At the transition-state theory on optB88-vdW//r2SCAN+rVV10 level, dimethylbis(methylcyclopentadienyl)hafnium adsorbed on a full inhibitor layer of acetylacetone (enol) (bound by Hacac + OH* → C5H7O2* + H2O; 3.3 per nm²), less one molecule per cell, on OH-terminated amorphous HfO$_{2}$ (6.7 OH nm⁻²) (cell footprint 1.19 nm², gas pressure set to 10 Pa) (remark: not checked against measurements; one patch of a glass that a learned potential made; with estimated vibrations) shows a lg θ$_{eq}$ for molecular adsorption at 250 °C, with no reactions considered of -6.3.
According to rev-vdW-DF2//r2SCAN+rVV10, (cyclopentadienyl)tris(dimethylamido)hafnium adsorbed on a full inhibitor layer of (dimethylamino)dimethyl(octyl)silane (bound by SiMe2(nOct)(NMe2) + H* → SiC10H23* + C2H7N; 2.8 per nm²), less one molecule per cell, on OH-terminated amorphous SiO$_{2}$ (4.1 OH nm⁻²) (surface cell area 1.45 nm²) (remark: not checked against measurements; a better pose may have been missed; one patch of a glass that a learned potential made; the reference layer relaxed to a lower form; the slab has a lower form) has an adsorption energy of the intact molecule, negative when bound of -0.77 eV.
According to transition-state theory on r2SCAN+rVV10, the reaction HfCl4 → HfCl3* + Cl* at a full inhibitor layer of pivalic acid (bound by tBuCOOH → C5H9O2* + ½ H2; 3.8 per nm²), less one molecule per cell, on clean (0001) surface of ruthenium (cell footprint 1.57 nm², gas pressure set to 10 Pa) (remark: not checked against measurements; from a constrained structure, not a true saddle; the inhibitors move aside, over an unknown barrier; the rate leaves out the wait in a deeper state, so may be far too fast; the top may be a constrained point on the way into the layer; with estimated vibrations) has a log10 of the frequency factor for reaction of the adsorbed molecule in s⁻¹ at 250 °C of 12.4.
According to transition-state theory on rev-vdW-DF2//r2SCAN+rVV10, tricarbonyl(trimethylenemethane)ruthenium adsorbed on a full inhibitor layer of pentanenitrile (bound by BuCN → C5H8N* + ½ H2; 2.8 per nm²) on bare TiN(100) slab (surface cell area 1.78 nm²) (remark: not checked against measurements; its electronic state is in doubt; with estimated vibrations) has an activation energy for molecular desorption from the Arrhenius equation at 250 °C of 0.69 eV, a log10 of the rate constant for non-dissociative desorption in s⁻¹ at 150 °C of 11.1 and a log10 of the rate constant for non-dissociative desorption in s⁻¹ at 250 °C of 12.7.
At the transition-state theory on optB88-vdW//r2SCAN+rVV10 level, tris(dimethylamino)silane adsorbed on a full inhibitor layer of aniline (bound by aniline → C6H6N* + ½ H2; 2.7 per nm²), less one molecule per cell, on bare W(110) (1.48 nm² cell, gas at 10 Pa) (remark: not checked against measurements; with estimated vibrations) shows a lg θ$_{eq}$ for molecular adsorption at 250 °C, with no reactions considered of -3.8.